First-principles data

The Li_Ga–Mn_Ga complex in wurtzite GaN (charge -1, Cs symmetry, local vibrational mode: the 3rd highest of 7, mostly of atoms other than the defect's Li, in a phonon gap) was studied in DFT-r2SCAN, where its normalized kinetic energy distribution (KED) weight in the mode for a neighboring N atom 2.02 Å away from the defect's Li equals 0.31, its normalized kinetic energy distribution (KED) weight in the mode for a neighboring N atom 2.00 Å away from the defect's Li equals 0.13, its kinetic energy distribution (KED) fraction for one nitrogen atom in the vicinity of the defect equals 0.12, its normalized kinetic energy distribution (KED) weight in the mode for a neighboring N atom 1.99 Å away from the defect's Li equals 0.11 and its KE(defect Li)/KE(mode) equals 0.05.